Compound  Symmetry  System  Method  Remark  Result
InGaZnO4  P2/m  Sn on Ga's site next to interstitial F, with its cations ordered, net spin 1 μB at charge +1 and 0 μB at charge 0  HSE06  one vibration describes it poorly; such values missed their lab check  ħΩ (charge +1, +1/0 configuration coordinate) 20 meV; S (q = 0, from the q = +1 geometry) 64; ħΩ (charge 0, +1/0 configuration coordinate) 27 meV
GaN  -  Li_Ga-Mg_Ga pair, spin-polarized, total moment 2 μB at charge state +1 and 1 μB at charge state 0  DD-r2SCAN  the same atoms are lower as another defect; such values missed their lab check  ħΩ (charge +1, +1/0 configuration coordinate) 38 meV; lattice relaxation energy in charge state 0, starting from the relaxed structure of charge state +1 1.07 eV; S (q = 0, from the q = +1 geometry) 23; ħΩ (charge 0, +1/0 configuration coordinate) 42 meV; PL FWHM (0 K, electron capture, initial charge +1) 0.52 eV
m-ZrO₂  -  Nᵢ center, overall spin moment 1 μB when the defect charge is +4, 0 μB when it is +3, metastable arrangement when it is +4  HSE06  one charge is never the lowest (negative U); such values missed their lab check  ħΩ (charge +4, +4/+3 configuration coordinate) 32 meV; lattice relaxation energy in charge state +3, starting from the relaxed structure of charge state +4 1.28 eV; S (q = +3, from the q = +4 geometry) 31; ħΩ (charge +3, +4/+3 configuration coordinate) 37 meV; PL FWHM (0 K, electron capture, initial charge +4) 0.59 eV
low quartz (SiO₂)  -  S_O-Sn_Si pair, overall spin moment 1 μB when the defect charge is +3, 0 μB when it is +2, metastable arrangement when it is +3  r²SCAN  it has rearranged away from the named sites; one charge is never the lowest (negative U); an unsure charge correction; one charge would lose its carrier to a band; such values missed their lab check  ħΩ (charge +3, +3/+2 configuration coordinate) 21 meV; lattice relaxation energy in charge state +2, starting from the relaxed structure of charge state +3 1.14 eV; S (q = +2, from the q = +3 geometry) 40; ħΩ (charge +2, +3/+2 configuration coordinate) 22 meV; PL FWHM (0 K, electron capture, initial charge +3) 0.58 eV